DFT results

bare silicon (001) surface with a 2×1 reconstruction, band of the Ge-Si stretch of SiH bonded to two Cl and Ge (mixed with the skeletal bend at SiH bonded to two Cl and Ge; one mode per cell) at the reacting site after the step SiH2Cl2(g) → SiHCl2* + H* (at the two atoms of one dimer (bare Ge and bare Ge)), 2.4 nm² per periodic cell by r2SCAN+rVV10 (remark: not checked against measurements; this method's intensities are noisy on Si and Ge, and weak ones by twofold or more; the product may have lower forms) → infrared intensity I⊥ (per cell, field perpendicular to the surface plane) 0.0 km/mol
OH-terminated α-cristobalite SiO2(101) with 4.9 single Si-OH groups per nm², band of the rock of CH3 bonded to C (mixed with the C-C stretch of CH3 bonded to C; the 3rd highest in wavenumber of 4 such; 6 modes per cell) at the reacting site after the step O-H* + Mo(NtBu)2(NMe2)2 → O-Mo(NtBu)2(NMe2)* + HNMe2, 1.6 nm² per periodic cell by rev-vdW-DF2 (remark: not checked against measurements; the product may have lower forms) → infrared intensity I⊥ (per cell, field perpendicular to the surface plane) 2.2 km/mol